Calculated properties

HSE06 predicts that S on O's site in β-Ga2O3 (C2/m) (in its lowest form at each charge) (remark: not checked against measurements) has a lowest principal value of the elastic dipole tensor for q = +2, E_F = E_VBM (positive = expansive) of 3.1 eV, an intermediate principal value of the force dipole tensor (elastic dipole, positive for dilation of the crystal) in the +2 charge state, E_F at the valence band top of 16.0 eV and a most positive principal value of the elastic dipole tensor for charge state +2, Fermi level pinned at the VBM (positive for an expansive defect) of 21.0 eV.
r2SCAN gives Pd on Ga's site in wurtzite GaN (P63mc) (in its lowest form at each charge) (remark: not checked against measurements) a lowest principal value of the elastic dipole tensor for q = +1, E_F = E_VBM (positive = expansive) of 0.2 eV, an intermediate principal value of the force dipole tensor (elastic dipole, positive for dilation of the crystal) in the +1 charge state, E_F at the valence band top of 9.4 eV and a most positive principal value of the elastic dipole tensor for charge state +1, Fermi level pinned at the VBM (positive for an expansive defect) of 9.4 eV.
r2SCAN gives fluorine replacing oxygen complexed with a vacant oxygen site in rutile germanium oxide (P4_2/mnm) (lowest-energy state along the hop path) (remark: the pair may not be bound; a rival form or path lies close; not checked against measurements) a lowest principal value of the elastic dipole tensor for q = +3, E_F = E_VBM (positive = expansive) of -6.7 eV, an intermediate principal value of the force dipole tensor (elastic dipole, positive for dilation of the crystal) in the +3 charge state, E_F at the valence band top of 11.1 eV and a most positive principal value of the elastic dipole tensor for charge state +3, Fermi level pinned at the VBM (positive for an expansive defect) of 24.8 eV.
r2SCAN gives the gallium interstitial in α-aluminium oxide (R-3c) (lowest-energy state along the hop path) (remark: a rival form or path lies close; not checked against measurements) a lowest principal value of the elastic dipole tensor for q = +1, E_F = E_VBM (positive = expansive) of 27.8 eV, an intermediate principal value of the force dipole tensor (elastic dipole, positive for dilation of the crystal) in the +1 charge state, E_F at the valence band top of 27.8 eV and a most positive principal value of the elastic dipole tensor for charge state +1, Fermi level pinned at the VBM (positive for an expansive defect) of 51.4 eV.